Computed values

formula, symmetry, case, method, remark, result
bare Al(111) surface, -, "surface Al atom (bonded to 11 Al, and to Mo of the adsorbate; 2.3 Å below the adsorbate-free surface's top heavy atom; one of 2 alike) beside the adsorbed product of the step MoO2Cl* → MoO2* + Cl* (earlier: MoO2Cl2 dissociates at its bond to Cl), adsorption density 0.91 nm⁻²", RPBE ΔSCF on r2SCAN+rVV10 geometries, "its lab check passed, but had no case like this; the product may have lower forms", Al 2p3/2 core-electron binding energy (CEBE) from E_F on a scale anchored to one measured line 72.50 eV; Al 2p3/2 binding energy shift relative to the substrate peak -0.14 eV
bare monoclinic HfO2(-111), -, "Cl atom (bonded to Hf of the surface) of reacted Si2Cl6 (split into Cl4Si2 (on Hf and O) and 2 × Cl (on Hf)), coverage 0.76 per nm²", r2SCAN+rVV10, other products may be lower, Cl–Hf(surf) bond length 2.46 Å; height above the topmost non-hydrogen atom of the adsorbate-free surface 1.0 Å
"free-standing Hf0.5Zr0.5O2 slab (parent phase: polar orthorhombic Pca21, orientation: (110), cation layers: 8)", -, "[001] polar axis, layer-by-layer Hf/Zr ordering, peroxide-type O adsorption on both faces (3 added O per face per 37 Å²)", r2SCAN+rVV10, not checked against measurements; the k-mesh can miss a band edge, "electron affinity E_ea of the termination with the higher vacuum energy, using the bulk conduction band edge 4.57 eV; χ (bulk CBM, lower-E_vac side) 4.15 eV"
TiN(111) surface with 1 ML of F at the lattice positions of the next N layer, -, "reaction F* + H2 → H* + HF, 0.93 nm² surface unit cell", RPBE//r2SCAN+rVV10, not checked against measurements, "ΔE, separated reactants → separated products 1.22 eV"
atomic C adsorbed on Ni/Si-terminated NiSi(010) (axes b < a < c), -, -, rev-vdW-DF2, -, Bader charge on the adsorbate (net) -1.86 e; adsorption-induced work function change at a coverage of one adsorbate per 1.16 nm² 0.03 eV; highest harmonic vibrational frequency of the adsorbate 821 cm-1
amorphous Ga-Zn-O with Ga:Zn = 5:1, -, "O atom (bonded to 2 Ga and 1 Zn; 3.61 Å from the defect) at interstitial H (charge +1; as a hydroxyl; nearest metals Ga at 2.3 Å, Ga at 2.4 Å, Ga at 2.5 Å, Ga at 2.5 Å and Ga at 3.1 Å)", r2SCAN, "not checked against measurements; a learned potential made the glass; without the cell's charged background, about 0.2 eV higher per unit of positive charge; with the core hole its sign may differ", "O 1s binding energy shift in the initial-state approximation, relative to the O mean in the pristine film -0.12 eV; O 1s binding energy shift without final-state effects, relative to the same atom in the absence of the defect -0.03 eV"
transition state of the gas-phase reaction Ru(dmpd)2 + Si(NH2)4 → Ru(NHSi(NH2)3)(dmpd) + Hdmpd, -, "singlet path; second reactant: a molecular model of an amino group; surface modeled: silicon nitride; Hdmpd: 2,4-dimethyl-1,3-pentadiene, dmpd: 2,4-dimethylpentadienyl", ωB97X-D3(BJ), -, incipient H–C bond distance 1.28 Å; Mayer's bond order for the nascent hydrogen-carbon bond 0.67
melt-quenched amorphous InGaZnO4 (quench rate 3 K/ps), -, "H atom (of a hydroxyl; nearest O at 0.984 and 1.66 Å; its O has Zn at 1.95 Å (which has 4 O), In at 2.17 Å (4 O)) at interstitial H (charge -1; as a hydroxyl; nearest metals Ga at 2.5 Å, Zn at 2.5 Å, In at 2.6 Å, In at 2.6 Å and Zn at 3.3 Å)", r2SCAN, "such values missed their lab check, which had only other elements; a learned potential made the glass; it may ionize in a larger cell; metals trap two of the electrons, and in HSE06 such forms are almost never as stable as charge +1", electric quadrupole coupling constant C_Q of the ²H nucleus 0.228 MHz; asymmetry parameter of the nuclear quadrupole interaction 0.04
amorphous TiO2 surface with an OH density of 4.1 nm⁻², -, "tetrakis(dimethylamido)titanium adsorbed on a full inhibitor layer of (dimethylamino)trimethylsilane (bound by SiMe3(NMe2) + H* → SiC3H9* + C2H7N; 3.4 per nm²), less one molecule per cell,, 1.46 nm² surface unit cell", r2SCAN+rVV10, not checked against measurements; one patch of a glass that a learned potential made, molecular adsorption energy (negative if bound) -0.89 eV
Hf, P6_3/mmc, Cd substituting for Hf at the I2 intrinsic stacking fault on (0001), PBEsol on r2SCAN geometries, not checked against measurements, "ΔE_seg (site adjacent to the fault plane, nearest position, negative = segregation favored) -0.296 eV"
"hydroxylated α-Al2O3(0001), with 15.3 bridging OH per nm²", -, "surface O atom (bonded to 2 Al, and to Si of the adsorbate; accepting an H bond from O; 0.2 Å above the adsorbate-free surface's top heavy atom) beside the adsorbed product of the step O-H* + SiHCl3 → O-SiHCl2* + HCl, coverage 0.73 per nm²", HSE06 ΔSCF on r2SCAN+rVV10 geometries, "its lab check passed, but had no case like this; the product may have lower forms", binding energy E_b of the oxygen 1s level with respect to the vacuum level of the surface without adsorbates (calibrated to one measured line) 535.32 eV; O 1s binding energy shift relative to the substrate peak 1.16 eV
"one titanium atom on an unsupported, defect-free monolayer of 1H-WSe2", -, -, RPBE on r2SCAN+rVV10 geometries, the same calculation in r2SCAN+rVV10 missed its lab check; a lower state that displaces an atom of the sheet isn't counted, "E_ads at the most favorable site, referenced to the isolated atom, positive for binding 1.11 eV"
"Al,Ta-codoped polar orthorhombic ZrO2 (Pca2₁) with 6.25% Al and 6.25% Ta on the cation sites", -, "unstressed, one Zr28Al2Ta2O64 SQS, uniform polarization inversion, SA-type oxygen displacement across the cation planes, Pbcm structure on the path", HSE06 on r2SCAN+rVV10 geometries, -, calculated band gap (at the transition state) 5.14 eV
diamond cubic Si, -, "B-Zn pair (BSi–ZnSi), N↑ − N↓ equivalent to 0 μB at q = -1 and 1 μB at q = -2", HISS, the pair isn't bound at some charges; such values missed their lab check, "relaxation energy in charge state -1, from the equilibrium geometry of charge state -2 0.36 eV; Huang-Rhys parameter for charge state -1, from the relaxed geometry of charge state -2 23; energy of the effective phonon mode at charge -1, 1D configuration coordinate for the -1/-2 transition 16 meV; relaxation energy in charge state -2, from the equilibrium geometry of charge state -1 0.28 eV; Huang-Rhys parameter for charge state -2, from the relaxed geometry of charge state -1 17; energy of the effective phonon mode at charge -2, 1D configuration coordinate for the -1/-2 transition 17 meV"
Sc-substituted polar orthorhombic ZrO2 with Sc on 6.25% of cation sites and 1.56% of the O sites vacant to compensate it, -, "(111)-oriented film at -2% epitaxial strain, biaxial, one Zr30Sc2O63 special quasirandom structure, uniform switching in which polar layers become spacers and vice versa", r2SCAN+rVV10, -, mean displacement of the anion sublattice relative to the cation sublattice 0.580 Å; path-averaged effective charge of an anion -1.98 e
half-Heusler MgNiSb, F-43m, "(001) top surface, current along [110], single crystal with fully diffuse surfaces", r2SCAN + a Boltzmann size-effect model, not checked against measurements; its bulk resistivity comes from a calculation that missed its lab check, thin-film resistivity at 295 K and 5 nm thickness 18.5 micro-ohm cm; thin-film resistivity at 295 K and 10 nm thickness 14.0 micro-ohm cm; thin-film resistivity at 295 K and 20 nm thickness 11.3 micro-ohm cm
wurtzite Al0.67Sc0.33N with Y on 16.7% of the cation sites, -, "stress-free, one quasi-random Al24Sc16Y8N48 cell, single domain", r2SCAN+rVV10, not checked against measurements, "piezoelectric tensor element e33 2.94 C m⁻²; piezoelectric tensor element e31 -0.83 C m⁻²; piezoelectric tensor element e15 -0.24 C m⁻²; piezoelectric modulus e31,f of a laterally clamped film -3.11 C m⁻²"
pristine Cu(111), -, "one impact of a neutral 25 eV Ar atom, incidence ⊥ surface, two top-layer Cu atoms 0.71 and 1.90 Å off the incident axis, slab T = 0 K, depth from the top host atom (+ below, − above)", r2SCAN molecular dynamics, "one trajectory, not a mean", distance from the impinging particle to its closest neighbor after 1.2 fs of simulation time 3.99 Å; distance from the impinging particle to its closest neighbor after 7.1 fs of simulation time 3.35 Å; distance from the impinging particle to its closest neighbor after 13 fs of simulation time 2.72 Å; distance from the impinging particle to its closest neighbor after 19 fs of simulation time 2.10 Å; distance from the impinging particle to its closest neighbor after 25.4 fs of simulation time 1.55 Å; distance from the impinging particle to its closest neighbor after 28.6 fs of simulation time 1.45 Å
Na adatom on free-standing monovacancy graphene (one C atom missing), -, -, HSE06+rVV10 on r2SCAN+rVV10 geometries, the same calculation in r2SCAN+rVV10 missed its lab check, "E_ads at the most favorable site, referenced to the isolated atom, positive for binding 2.19 eV; energy at the penetration transition state, referenced to the free atom 3.74 eV; energy relative to an adatom on the pristine sheet at its deepest site -1.40 eV; transition-state energy for passing through the sheet, relative to an adatom on the pristine sheet 4.54 eV"
gaseous Co(tmeda)Cl, -, tmeda: tetramethylethylenediamine, ωB97X-D3(BJ), -, dipole moment μ 9.25 D
bond scission in a free HfF(OH)2 molecule to form HfF(OH) and OH, -, -, CCSD(T)//ωB97X-D3(BJ), not checked against measurements, "bond strength (BDE, 0 K) 5.36 eV"
pristine Ru(0001), -, "tetrakis(ethylmethylamido)hafnium adsorbed on a full inhibitor layer of ethanol (bound by EtOH → C2H5O* + ½ H2; 5.7 per nm²), lateral cell area 1.57 nm², under 10 Pa of gas", transition-state theory on optB88-vdW//r2SCAN+rVV10, not checked against measurements; with estimated vibrations, "lg θ_eq for molecular adsorption at 250 °C, with no reactions considered -8.4"
loss of the acac ligand from Al(acac)I2* yielding AlI2* + acac* on the Al/Ni termination of NiAl(110), -, acac: acetylacetonate, RPBE//rev-vdW-DF2, "the path may rise further; only an estimate, as no saddle converged; further bonds break past the saddle", saddle-point energy with respect to the gaseous reactant 1.81 eV
"freestanding (111) film of cubic-phase CeO2 (fluorite, space group Fm-3m) with a thickness of 6 cation layers", -, unpassivated, r2SCAN+rVV10, not checked against measurements; the k-mesh can miss a band edge, mean ionization potential (IP) of the top and bottom surfaces 6.61 eV; electron affinity averaged over both surfaces 4.48 eV; calculated band gap (counting any surface states) 2.14 eV